Calculated properties

Within r2SCAN+rVV10, the reaction Al-O + CH3OH → Al-OCH3 + H-O of one molecule with one Al-O bond in amorphous LaAlO3 (at one 1.72 Å bond picked for a low transition state, with the attacked Al bonded to 4 O, and the leaving O to 1 Al and 2 La at angles of 103° and 143° to the bond) (remark: a learned potential made the glass; other bonds change too) is found to have a ΔE_ZPE (free gas + empty glass → pre-reactive complex) of 0.11 eV.

Within r2SCAN+rVV10, the reaction Ge-Ge + HF → Ge-F + H-Ge of one molecule with one Ge-Ge bond in GeSe in the amorphous state (at one 2.59 Å Ge–Ge bond selected for a low-lying TS, attacked centre linked to 2 Se and 1 Ge, leaving centre to 3 Se and 1 Ge with its back bonds at 107°, 116° and 122° to that bond) (remark: a learned potential made the glass) is found to have a ΔE_ZPE (free gas + empty glass → pre-reactive complex) of 0.05 eV, a zero-point energy (ZPE) contribution to the transition state energy, referenced to the isolated molecule and the empty glass of 0.01 eV and a reaction-energy zero-point correction ΔZPE (free gas and pristine glass as reference) of 0.00 eV.

The reaction B-O + H2S → B-SH + H-O of one molecule with one B-O bond in BPSG (Si28B6P4O75 model, Si:B:P = 14:3:2) (B–O scission at a site chosen as representative, 1.35 Å bond, target B bound to 3 O, leaving-group O shared by 1 B and 1 Si with a bridging angle of 142°) was studied in r2SCAN+rVV10 (remark: the glass is a bond-switching model), where its ΔE_ZPE (free gas + empty glass → pre-reactive complex) equals 0.09 eV, its zero-point energy (ZPE) contribution to the transition state energy, referenced to the isolated molecule and the empty glass equals 0.01 eV and its reaction-energy zero-point correction ΔZPE (free gas and pristine glass as reference) equals 0.15 eV.

Within r2SCAN+rVV10, the reaction Ta-O + HCl → Ta-Cl + H-O of one molecule with one Ta-O bond in amorphous Ta2O5 (at one 2.01 Å bond picked for a low transition state, with the attacked Ta bonded to 5 O, and the leaving O to 3 Ta at angles of 100° and 141° to the bond) (remark: a learned potential made the glass) is found to have a ΔE_ZPE (free gas + empty glass → pre-reactive complex) of 0.07 eV.

Within r2SCAN+rVV10, the reaction B-O + HCl → B-Cl + H-O of one molecule with one B-O bond in BSG (Si30B8O72, B:Si = 4:15) (one site chosen for a low-lying TS, bond length 1.37 Å, attacked B neighbors: 3 O, leaving O neighbors: 1 B + 1 Si, B–O–Si angle: 130°) (remark: the glass is a bond-switching model) is found to have a ΔE_ZPE (free gas + empty glass → pre-reactive complex) of 0.04 eV.

The reaction Si-N + HBr → Si-Br + H-N of one molecule with one Si-N bond in amorphous silicon nitride with excess silicon and 13 at.% incorporated H (SiN:H, simulated as Si52N56H16) (for one typical Si–N bond of length 1.75 Å, Si bound to 1 H and 3 N, departing N bound to 3 Si, Si–N–Si angles of 108° and 133° to this bond) was studied in r2SCAN+rVV10 (remark: the glass is a bond-switching model), where its ΔE_ZPE (free gas + empty glass → pre-reactive complex) equals 0.09 eV and its reaction-energy zero-point correction ΔZPE (free gas and pristine glass as reference) equals 0.16 eV.

Within r2SCAN+rVV10, the reaction B-N + CH3OH → B-OCH3 + H-N of one molecule with one B-N bond in SiBCN (amorphous, 8 at% H, model formula Si28B24N54C8H10) (at one representative 1.51 Å bond, attacked B coordinated to 2 N and 1 C, leaving N coordinated to 1 B and 2 Si at 124° and 140° to that bond) (remark: the glass is a bond-switching model; this glass's gap and easiest reactions may be those of defects) is found to have a ΔE_ZPE (free gas + empty glass → pre-reactive complex) of 0.05 eV.

The reaction Ti-O + CH3OH → Ti-OCH3 + H-O of one molecule with one Ti-O bond in amorphous TiO2 (at one 1.97 Å bond picked as typical, with the attacked Ti bonded to 6 O, and the leaving O to 3 Ti at angles of 102° and 145° to the bond) was studied in r2SCAN+rVV10 (remark: a learned potential made the glass; other bonds change too), where its ΔE_ZPE (free gas + empty glass → pre-reactive complex) equals 0.11 eV.

The reaction Ti-O + NH3 → Ti-NH2 + H-O of one molecule with one Ti-O bond in SrTiO3 in the amorphous state (at one 1.92 Å bond picked as typical, with the attacked Ti bonded to 5 O, and the leaving O to 3 Ti and 2 Sr at angles of 84°, 92°, 102° and 114° to the bond) was studied in r2SCAN+rVV10 (remark: a learned potential made the glass; other bonds change too), where its ΔE_ZPE (free gas + empty glass → pre-reactive complex) equals 0.13 eV.

Within r2SCAN+rVV10, the reaction Si-Si + HCl → Si-Cl + H-Si of one molecule with one Si-Si bond in amorphous SiOₓ with x = 1.75 (modelled as Si40O70) (at one 2.35 Å bond picked for a low transition state, with the attacked Si bonded to 3 O and 1 Si, and the leaving Si to 3 O and 1 Si at angles of 105°, 112° and 116° to the bond) (remark: the glass is a bond-switching model) is found to have a ΔE_ZPE (free gas + empty glass → pre-reactive complex) of 0.05 eV and a reaction-energy zero-point correction ΔZPE (free gas and pristine glass as reference) of 0.12 eV.

Within r2SCAN+rVV10, the reaction Si-O + H2S → Si-SH + H-O of one molecule with one Si-O bond in amorphous La2Si2O7 (at one 1.61 Å bond picked for a low transition state, with the attacked Si bonded to 4 O, and the leaving O to 1 Si and 2 La at angles of 99° and 109° to the bond) (remark: a learned potential made the glass; other bonds change too) is found to have a ΔE_ZPE (free gas + empty glass → pre-reactive complex) of 0.15 eV.

Within r2SCAN+rVV10, the reaction Nb-O + NH3 → Nb-NH2 + H-O of one molecule with one Nb-O bond in Nb2O5 in the amorphous state (attack at the Nb of one NbO5 unit, 2.01 Å bond taken as typical, leaving O shared by 3 Nb at 105° and 124° to this bond) (remark: a learned potential made the glass; other bonds change too) is found to have a ΔE_ZPE (free gas + empty glass → pre-reactive complex) of 0.17 eV and a reaction-energy zero-point correction ΔZPE (free gas and pristine glass as reference) of 0.14 eV.

Within r2SCAN+rVV10, the reaction Si-N + HCl → Si-Cl + H-N of one molecule with one Si-N bond in Si4O5N2 in the amorphous state (for one typical Si–N bond of length 1.71 Å, Si bound to 1 O and 3 N, departing N bound to 3 Si, Si–N–Si angles of 113° and 119° to this bond) (remark: a learned potential made the glass) is found to have a ΔE_ZPE (free gas + empty glass → pre-reactive complex) of 0.07 eV.

Within r2SCAN+rVV10, the reaction Hf-O + NH3 → Hf-NH2 + H-O of one molecule with one Hf-O bond in Hf2Si2O5N2 in the amorphous state (for one 1.96 Å Hf–O bond selected for low product energy, attacked Hf coordinated by 6 O, leaving O by 2 Hf, Hf–O–Hf angle 147°) (remark: a learned potential made the glass; other bonds change too) is found to have a ΔE_ZPE (free gas + empty glass → pre-reactive complex) of 0.13 eV.

Within r2SCAN+rVV10, the reaction P-O + CH3OH → P-OCH3 + H-O of one molecule with one P-O bond in phosphosilicate glass with one P to eight Si (modelled as Si32P4O74) (at one 1.59 Å bond picked for a low transition state, with the attacked P bonded to 4 O, and the leaving O to 1 P and 1 Si at an angle of 136° to the bond) (remark: the glass is a bond-switching model) is found to have a ΔE_ZPE (free gas + empty glass → pre-reactive complex) of 0.05 eV and a reaction-energy zero-point correction ΔZPE (free gas and pristine glass as reference) of 0.08 eV.

Within r2SCAN+rVV10, the reaction Hf-O + H2 → Hf-H + H-O of one molecule with one Hf-O bond in HfAl2O5 in the amorphous state (at one representative 2.11 Å Hf–O bond, attacked Hf coordinated by 8 O, leaving O by 2 Al and 1 Hf at 106° and 113° to that bond) (remark: a learned potential made the glass; other bonds change too) is found to have a ΔE_ZPE (free gas + empty glass → pre-reactive complex) of 0.25 eV.

The reaction Mg-O + NH3 → Mg-NH2 + H-O of one molecule with one Mg-O bond in amorphous MgSiO3 (at one 1.91 Å bond picked for a low transition state, with the attacked Mg bonded to 5 O, and the leaving O to 1 Si and 2 Mg at angles of 88° and 170° to the bond) was studied in r2SCAN+rVV10 (remark: a learned potential made the glass; other bonds change too), where its ΔE_ZPE (free gas + empty glass → pre-reactive complex) equals 0.14 eV.